amorphous-phase InGaZnO4, O atom (bonded to 1 In, 1 Ga and 2 Zn; 3.00 Å from the defect) at interstitial H (charge +1; as a hydroxyl; nearest metals Ga at 2.4 Å, Zn at 2.5 Å, In at 2.7 Å, Ga at 2.8 Å and In at 3.1 Å) by LAK on r2SCAN geometries (remark: such values missed their lab check; a learned potential made the glass; the sign means little, as η is near 1) → electric quadrupole coupling constant C_Q of the O-17 nucleus -1.18 MHz
amorphous InGaO_x (In/Ga = 1/1), O atom (bonded to 3 In; 3.97 Å from the defect) at interstitial H (charge +1; as a hydroxyl; nearest metals In at 2.7 Å, In at 2.7 Å, In at 2.7 Å, Ga at 3.0 Å and In at 3.3 Å) by HSE06 on r2SCAN geometries (remark: such values missed their lab check; a learned potential made the glass) → electric quadrupole coupling constant C_Q of the O-17 nucleus 4.95 MHz
amorphous InGaO_x (In/Ga = 3/1), O atom (bonded to 3 In and 1 Ga; 3.09 Å from the defect) at an O vacancy holding one H (charge -1; as H on metal; the missing O was bonded to 3 In and 1 Ga; nearest metals Ga at 1.3 Å, In at 1.7 Å, In at 2.6 Å, In at 2.6 Å and In at 3.7 Å) by r²SCAN (remark: such values missed their lab check; a learned potential made the glass; metals trap two of the electrons, and in HSE06 such forms are almost never as stable as charge +1) → electric quadrupole coupling constant C_Q of the O-17 nucleus -2.71 MHz, η (EFG) 0.37
amorphous In-Ga-Zn oxide (In:Ga:Zn = 2:1:1), O atom (bonded to 2 In and 1 Ga at 1.81 to 2.16 Å), defect-free, quenched sample 6 by HSE06 on r2SCAN geometries (remark: such values missed their lab check; a learned potential made the glass) → electric quadrupole coupling constant C_Q of the O-17 nucleus 3.12 MHz
amorphous In-Ga oxide (In:Ga = 2:1), O atom (bonded to 3 In and 1 Ga; 3.59 Å from the defect) at an O vacancy holding one H (charge +1; as H on metal; the missing O was bonded to 1 In and 2 Ga; nearest metals Ga at 2.1 Å, Ga at 2.5 Å, In at 3.1 Å, Ga at 3.2 Å and Ga at 3.6 Å) by HSE06 on r2SCAN geometries (remark: such values missed their lab check; a learned potential made the glass) → electric quadrupole coupling constant C_Q of the O-17 nucleus -2.09 MHz
amorphous-phase Ga2O3, O atom (bonded to 3 Ga; 3.27 Å from the defect) (the higher in coupling of 2 such) at interstitial H (charge +1; as a hydroxyl; nearest metals Ga at 2.4 Å, Ga at 2.5 Å, Ga at 2.6 Å, Ga at 2.7 Å and Ga at 3.2 Å) by LAK on r2SCAN geometries (remark: such values missed their lab check; a learned potential made the glass) → electric quadrupole coupling constant C_Q of the O-17 nucleus 4.52 MHz
amorphous 5:1:3 indium-gallium-zinc oxide, O atom (bonded to 3 In; 3.02 Å from the defect) at an O vacancy (charge +2; the missing O was bonded to 3 In and 1 Zn; nearest metals In at 2.3 Å, In at 2.3 Å, Zn at 2.6 Å, In at 2.6 Å and In at 3.7 Å) by HSE06 on r2SCAN geometries (remark: such values missed their lab check; a learned potential made the glass) → electric quadrupole coupling constant C_Q of the O-17 nucleus 4.51 MHz
amorphous Ga-Zn oxide (Ga:Zn = 1:5), O atom (bonded to 1 Ga and 3 Zn; 2.72 Å from the defect) at an O vacancy holding one H (charge -1; as H on metal; the missing O was bonded to 2 Ga and 1 Zn; nearest metals Ga at 1.7 Å, Zn at 1.8 Å, Ga at 2.5 Å, Zn at 3.1 Å and Zn at 3.3 Å) by r²SCAN (remark: such values missed their lab check; a learned potential made the glass; metals trap two of the electrons, and in HSE06 such forms are almost never as stable as charge +1; the sign means little, as η is near 1) → electric quadrupole coupling constant C_Q of the O-17 nucleus -2.38 MHz, η (EFG) 0.92
amorphous 1:3:2 indium-gallium-zinc oxide, O atom (bonded to 1 In and 2 Ga; 2.78 Å from the defect) at an O vacancy holding one H (charge -1; as H on metal; the missing O was bonded to 1 In, 1 Ga and 2 Zn; nearest metals Ga at 1.5 Å, Zn at 1.9 Å, Zn at 2.6 Å, In at 2.7 Å and Ga at 3.6 Å) by LAK on r2SCAN geometries (remark: such values missed their lab check; a learned potential made the glass; it may ionize in a larger cell; metals trap two of the electrons, and in HSE06 such forms are almost never as stable as charge +1) → electric quadrupole coupling constant C_Q of the O-17 nucleus 5.28 MHz
amorphous GaZnO_x (Ga/Zn = 1/1), O atom (bonded to 2 Ga and 2 Zn; 3.32 Å from the defect) at interstitial H (charge +1; as a hydroxyl; nearest metals Ga at 2.2 Å, Zn at 2.4 Å, Zn at 2.5 Å, Zn at 2.6 Å and Ga at 2.7 Å) by r²SCAN (remark: such values missed their lab check; a learned potential made the glass) → electric quadrupole coupling constant C_Q of the O-17 nucleus 2.28 MHz, η (EFG) 0.76
amorphous 3:1:1 indium-gallium-zinc oxide, O atom (bonded to 2 In and 1 Ga; 2.65 Å from the defect) at interstitial H (charge -1; as H on metal; nearest metals Ga at 1.7 Å, In at 1.8 Å, Zn at 2.7 Å, In at 3.2 Å and In at 3.3 Å) by LAK on r2SCAN geometries (remark: such values missed their lab check; a learned potential made the glass; usually not the lowest form at this charge) → electric quadrupole coupling constant C_Q of the O-17 nucleus 2.68 MHz
amorphous In-Ga-Zn oxide (In:Ga:Zn = 1:3:6), O atom (bonded to 2 In, 1 Ga and 1 Zn; 3.26 Å from the defect) at an O vacancy (charge +2; the missing O was bonded to 1 In, 2 Ga and 1 Zn; nearest metals Zn at 2.3 Å, In at 2.6 Å, Ga at 2.8 Å, Ga at 2.9 Å and Ga at 3.1 Å) by HSE06 on r2SCAN geometries (remark: such values missed their lab check; a learned potential made the glass; the sign means little, as η is near 1) → electric quadrupole coupling constant C_Q of the O-17 nucleus -3.42 MHz
amorphous InZnO_x (In/Zn = 1/3), O atom (bonded to 3 In and 1 Zn at 2.16 to 2.28 Å), non-defective cell, melt-quench realization 4 by r2SCAN with semicore states (remark: such values missed their lab check; a learned potential made the glass) → electric quadrupole coupling constant C_Q of the O-17 nucleus -2.40 MHz
amorphous 2:1:2 indium-gallium-zinc oxide, O atom (bonded to 2 Ga and 1 Zn; 3.62 Å from the defect) at interstitial H (charge +1; as a hydroxyl; nearest metals Ga at 2.4 Å, In at 2.4 Å, In at 2.7 Å, Zn at 2.8 Å and Zn at 3.0 Å) by HSE06 on r2SCAN geometries (remark: such values missed their lab check; a learned potential made the glass) → electric quadrupole coupling constant C_Q of the O-17 nucleus 4.78 MHz
amorphous In-Ga-Zn oxide (In:Ga:Zn = 10:1:1), O atom (bonded to 3 In at 2.04 to 2.06 Å), defect-free, quenched sample 4 by LAK on r2SCAN geometries (remark: such values missed their lab check; a learned potential made the glass) → electric quadrupole coupling constant C_Q of the O-17 nucleus 3.63 MHz
amorphous InZnO_x (In/Zn = 1/1), O atom (of a hydroxyl; neighbours Zn at 1.99 Å (which has 4 O), In at 2.19 Å (4 O), In at 2.35 Å (6 O); H at 1.010 Å; 1.01 Å from the defect) at an O vacancy holding two H (charge +2; as one H on metal and a hydroxyl; the missing O was bonded to 2 In and 1 Zn; nearest metals Zn at 1.9 Å, In at 2.0 Å, In at 2.3 Å, In at 3.2 Å and In at 3.4 Å) by LAK on r2SCAN geometries (remark: such values missed their lab check; a learned potential made the glass) → electric quadrupole coupling constant C_Q of the O-17 nucleus -4.24 MHz, η (EFG) 0.46
amorphous InZnO_x (In/Zn = 5/1), O atom (bonded to 3 In; 3.97 Å from the defect) at interstitial H (charge -1; as a hydroxyl; nearest metals In at 2.4 Å, In at 2.7 Å, In at 2.7 Å, In at 2.7 Å and In at 2.8 Å) by HSE06 on r2SCAN geometries (remark: such values missed their lab check; a learned potential made the glass; it may ionize in a larger cell; metals trap two of the electrons, and in HSE06 such forms are almost never as stable as charge +1) → electric quadrupole coupling constant C_Q of the O-17 nucleus 5.69 MHz
amorphous 1:1:2 indium-gallium-zinc oxide, O atom (bonded to 1 Ga and 3 Zn; 2.88 Å from the defect) at an O vacancy holding one H (charge -1; as H on metal; the missing O was bonded to 1 In and 2 Zn; nearest metals Zn at 1.9 Å, Zn at 2.3 Å, Zn at 2.9 Å, In at 2.9 Å and Zn at 3.3 Å) by LAK on r2SCAN geometries (remark: such values missed their lab check; a learned potential made the glass; it may ionize in a larger cell; metals trap two of the electrons, and in HSE06 such forms are almost never as stable as charge +1; includes a lasting rearrangement of the glass) → electric quadrupole coupling constant C_Q of the O-17 nucleus -2.37 MHz
amorphous InGaO_x (In/Ga = 1/5), O atom (bonded to 1 In and 2 Ga; 3.32 Å from the defect) at an O vacancy (charge 0; the missing O was bonded to 3 Ga; nearest metals Ga at 1.5 Å, Ga at 1.8 Å, Ga at 2.1 Å, Ga at 3.2 Å and Ga at 3.5 Å) by r²SCAN (remark: such values missed their lab check; a learned potential made the glass) → electric quadrupole coupling constant C_Q of the O-17 nucleus 4.73 MHz, η (EFG) 0.40
amorphous 4:1:1 indium-gallium-zinc oxide, O atom (bonded to 3 In and 1 Zn at 2.06 to 2.29 Å), non-defective cell, melt-quench realization 2 by r2SCAN with semicore states (remark: such values missed their lab check; a learned potential made the glass) → electric quadrupole coupling constant C_Q of the O-17 nucleus -3.42 MHz
amorphous 1:2:1 indium-gallium-zinc oxide, O atom (bonded to 1 In, 1 Ga and 2 Zn; 2.63 Å from the defect) at interstitial H (charge -1; as H on metal; nearest metals Zn at 1.6 Å, In at 2.2 Å, Ga at 2.2 Å, Ga at 3.3 Å and Zn at 3.6 Å) by r²SCAN (remark: such values missed their lab check; a learned potential made the glass; usually not the lowest form at this charge; includes a lasting rearrangement of the glass) → electric quadrupole coupling constant C_Q of the O-17 nucleus -2.82 MHz, η (EFG) 0.50
amorphous 2:3:1 indium-gallium-zinc oxide, O atom (bonded to 2 In, 1 Ga and 1 Zn; 3.64 Å from the defect) at interstitial H (charge +1; as a hydroxyl; nearest metals Ga at 2.4 Å, Ga at 2.5 Å, Ga at 2.8 Å, Ga at 2.8 Å and In at 3.2 Å) by HSE06 on r2SCAN geometries (remark: such values missed their lab check; a learned potential made the glass) → electric quadrupole coupling constant C_Q of the O-17 nucleus 3.43 MHz